First-principles data

1. amorphous oxide with a metal composition of In:Ga:Zn = 2:2:1, O atom (bonded to 2 In and 1 Ga at 1.84 to 2.20 Å), melt-quench model no. 3, without defects: HSE06 on r2SCAN geometries (remark: such values missed their lab check; a learned potential made the glass) quadrupole coupling C_Q of ¹⁷O 5.59 MHz
2. Be-doped rock-salt MgO (2 Be replacing Mg in 16 formula units), one quasi-random cell, (001) film clamped to the lattice of NbN, space group P1, pseudocubic axes a ≤ b: PBEsol (remark: not checked against measurements; includes local shifts around the defects) mean polar displacement of Mg along a 0.041 Å, mean polar displacement of Mg along b 0.041 Å, mean polar displacement of Mg along c 0.017 Å, ionic polarization from formal charges 21.2 μC/cm²
3. substitutional F at the O site in amorphous InGaZnO4, charge state +1, F⁻ ion bound to one Ga at 1.87 Å and one Zn at 2.02 Å: r2SCAN (remark: a learned potential made the glass) highest harmonic wavenumber of the defect's atoms, with the host held 444 cm-1, Bader charge of that F -0.77 e
4. TaHF⁺ + F + 2e⁻ channel in electron ionization of gaseous TaHF2: CCSD(T)//ωB97X-D3(BJ) (remark: not checked against measurements; a ground state's spin is unsure) thermochemical threshold energy at 0 K 14.50 eV
5. polar orthorhombic (Pca21) Hf0.5Zr0.5O2 with Al on 12.5% of the cation sites, Ti on 6.25% of the cation sites and compensating vacancies on 3.12% of the O sites, stress-free, one quasi-random Hf13Zr13Al4Ti2O62 cell: r2SCAN+rVV10 (remark: a more distorted form of the stress-free polar phase is lower) effective coordination number of Ti 4.8, mean bond length of Ti 1.940 Å, effective coordination number of O 3.0, mean bond length of O 2.064 Å
6. corundum-type Ga2O3, C_i: r2SCAN with HSE06 band edges (remark: a lower state may be missing; a charge may not be stable; a further charge may be stable) highest stable charge 4 e, lowest stable charge -2 e
7. polar orthorhombic (Pca21) HfO2 with Sc on 6.25% of the cation sites and compensating vacancies on 1.56% of the O sites, (111) film at -2% biaxial strain, one quasi-random Hf30Sc2O63 cell: r2SCAN (remark: not checked against measurements) lattice constant a 5.190 Å, lattice constant b 4.991 Å, lattice constant c 5.048 Å
8. freestanding HfO2 membrane with (001) faces and 12 cation layers, derived from the polar oIII polymorph (Pca2_1), polar c axis, bare surfaces, positive and negative faces defined by the polarization before relaxation: r2SCAN+rVV10 (remark: not checked against measurements; the film left that phase as it relaxed, and what it became depends on the search; the phase may yet survive in DFT; a lower form may have been missed) mean bond length of O bound to 2 cations (at the polarization's positive face) 2.02 Å, mean Bader charge of O bound to 2 cations (at the polarization's positive face) -1.27 e, mean bond length of O bound to 3 cations (at the polarization's positive face) 2.06 Å, mean Bader charge of O bound to 3 cations (at the polarization's positive face) -1.29 e, mean bond length of O bound to 4 cations (at the polarization's positive face) 2.26 Å, mean Bader charge of O bound to 4 cations (at the polarization's positive face) -1.35 e
9. reaction Al(C2H5)3* + TaCl5* → Al(C2H5)3Cl* + TaCl4* on the Al-terminated Al3Ta(110) surface: r2SCAN+rVV10//rev-vdW-DF2 (remark: this method puts whole depositions too far uphill; the program warned about an electronic state) reaction energy (each species adsorbed separately) -0.45 eV
10. aqueous cleavage of the Al-N bond of [Al(OH)3-NH2]⁻ (a cluster model of AlN in an alkali) by HF with H3O⁺, pathway with the new ligand coordinating to the metal first, 3 additional explicit waters, preformed etchant complex at 1 mol/L: DLPNO-CCSD(T)/CBS//B3LYP-D4 plus ωB97M-V/SMD solvation (remark: this method missed its lab check; the change with temperature is unreliable; the metal has fewer neighbors than in many solids, so may react far more easily than its film; the metal may hold too few waters; ωB97M-V's barriers on metals are below measured ones) log10 of the Eyring rate per bond in s⁻¹ (80 °C, 1 mol/L of preassociated etchant) 8.6
11. β-Si3N4(0001) with 6.0 NH2 and 6.0 NH per nm², etch step (*N)2SiF2 + H2O(g) → (*N)SiF2(OH) + *NH (H2O breaking the Si-N back bond; once the site has reacted with 1 HF; the site also has a dative bond to *NH2), 1.50 nm² cell: r2SCAN+rVV10 length of the new Si-O bond in the product 1.66 Å, length of the new N-H bond in the product 1.02 Å
12. amorphous In2O3, O atom (bonded to 3 In; to 4 In without the defect; 1.48 Å from the defect) at an O vacancy (charge +2; the missing O was bonded to 4 In; nearest metals In at 2.2 Å, In at 2.3 Å, In at 2.3 Å, In at 2.7 Å and In at 3.6 Å): LAK on r2SCAN geometries (remark: such values missed their lab check; a learned potential made the glass; includes a lasting rearrangement of the glass) quadrupole coupling C_Q of ¹⁷O 2.92 MHz
13. gas-phase dissociative ionization e⁻ + Si(CH2SiMe3)Cl3 → Si(CH2SiMe3)Cl2 + Cl⁺ + 2 e⁻: ωB97M-V//ωB97X-D3(BJ) (remark: not checked against measurements) thermochemical threshold energy at 0 K 17.85 eV
14. amorphous oxide with a metal composition of In:Ga:Zn = 1:3:2, In atom (bonded to 5 O; 3.75 Å from the defect) at interstitial H (charge +1; as a hydroxyl; nearest metals Ga at 2.5 Å, Zn at 2.7 Å, In at 2.8 Å, Ga at 3.4 Å and Ga at 3.4 Å): r2SCAN (remark: such values missed their lab check, which had only other elements; a learned potential made the glass) quadrupole coupling C_Q of ¹¹⁵In -306 MHz, field-gradient asymmetry η 0.84
15. W(110) (clean surface), reaction Mo(CO)6 → Mo(CO)6* (between the inhibitors) at a full inhibitor layer of 2,2,6,6-tetramethyl-3,5-heptanedione (enol) (bound by Hthd → C11H19O2* + ½ H2; 1.3 per nm²), 1.48 nm² supercell: optB88-vdW//r2SCAN+rVV10 (remark: not checked against measurements; the top may be a constrained point on the way into the layer) transition-state energy (relative to the separated reactants) 0.73 eV
16. (101) MoSi2 surface in I4/mmm, tetragonal, outer planes as cut: Mo/Si/Si/Mo at depths of 0.0/1.0/2.0/3.0 Å, axes: 3.2 × 3.2 × 7.9 Å: RPBE//rev-vdW-DF2 (remark: not checked against measurements) surface energy (at mid-range chemical potentials) 3.38 J/m2
17. tetragonal (P4mm) BaTiO3(001) sandwiched between short-circuited Ir(001) electrodes, 17 cation planes thick, ending in BaO, fcc Ir strained to fit the film, abrupt single-domain model: PBEsol with a finer k-mesh on r2SCAN+rVV10 geometries (remark: the same calculation in r2SCAN+rVV10 missed its lab check; carriers spilled into the film in r2SCAN+rVV10, so barriers and fields reflect a pinned band edge, not the interface; includes any change in the interface's bonding) change in the electron barrier on polarization switching (pointing away from the electrode minus toward it) -0.88 eV
18. interstitial O2 in amorphous Ga-Zn-O (Ga:Zn = 1:2), cavity-adjacent position occupied in the 0 charge state by spin-triplet O2, with a 2.48 Å Zn–O bond and the second O uncoordinated by metal: HISS (remark: a learned potential made the glass; not checked against measurements, and a related check on crystals missed; one site in one model; includes a lasting rearrangement of the glass) effective correlation energy U -0.01 eV
19. dimer-reconstructed Si(100)-(2×1) surface with each dimer atom capped by one I, etch step (*Si)2(*SiI)SiI + HI(g) → (*Si)2SiI2 + *SiHI (HI breaking the Si-Si dimer bond), 1.18 nm² surface cell: transition-state theory on r2SCAN+rVV10 (remark: this method missed its lab check on barriers; a lower path may exist; includes the strain of a crowded layer) log10 of the rate of crossing the barrier in s⁻¹ (from the gas at 1 Torr, per free site, 25 °C) -35.0, log10 of the rate of crossing the barrier in s⁻¹ (from the gas at 1 Torr, per free site, 250 °C) -19.2, log10 of the rate of crossing the barrier in s⁻¹ (from the gas at 1 Torr, per free site, 600 °C) -10.8, log10 of the rate constant of crossing the barrier in s⁻¹ (from the adsorbed state, 25 °C) -28.7, log10 of the rate constant of crossing the barrier in s⁻¹ (from the adsorbed state, 250 °C) -11.6
20. Al(CH3)2Cl + Si2H6 → Al(SiH3)(CH3)Cl + SiH3CH3 (silylation, gas phase): ωB97X-D3(BJ) Al-C distance (reacting bond in the first reactant) 1.94 Å, Al-C Mayer bond order (reacting bond in the first reactant) 1.10, Hirshfeld charge on the Al in the first reactant 0.58 e, Si-Si distance (reacting bond in the second reactant) 2.33 Å, Si-Si Mayer bond order (reacting bond in the second reactant) 0.95, Hirshfeld charge on the Si at the reaction site in the second reactant 0.2 e
21. wurtzite GaN containing 8.33 at.% indium relative to total cations, zero stress, one Ga44In4N48 special quasirandom structure (SQS): r2SCAN+rVV10 mean Born effective charge of Ga (perpendicular to c) 2.65 e, mean Born effective charge of Ga (along c) 2.78 e, mean Born effective charge of In (perpendicular to c) 2.75 e, mean Born effective charge of In (along c) 2.91 e, mean Born effective charge of N (perpendicular to c) -2.66 e, mean Born effective charge of N (along c) -2.79 e
22. the aqueous equilibrium [Al(C2O4)(H2O)4]⁺ ⇌ [Al(C2O4)(OH)(H2O)3] + H⁺, ligand, in any protonation state: oxalate: ωB97M-V/SMD//B3LYP-D4 with 12 explicit outer waters plus a DLPNO-CCSD(T) correction found without them (remark: the same calculation in ωB97M-V/SMD missed its lab check; the method's mean absolute error on like measurements is 1.9 log units) pKa at 25 °C 8.6
23. gas-phase dissociative ionization e⁻ + Zr(OiPr)2 → Zr(OiPr) + OiPr⁺ (rearranged) + 2 e⁻: PBE0-D3(BJ)//ωB97X-D3(BJ) (remark: not checked against measurements; a ground state's spin is unsure) thermochemical threshold energy at 0 K 10.62 eV
24. a free-standing (111) film of 3 cation layers cut from polar orthorhombic (Pca21) ZrO2, polar axis c, bare: r2SCAN+rVV10 (remark: not checked against measurements) mean bond length in cation layer 1 (counted from the polarization's positive face) 2.113 Å, mean bond length in cation layer 2 (counted from the polarization's positive face) 2.139 Å, mean bond length in cation layer 3 (counted from the polarization's positive face) 2.123 Å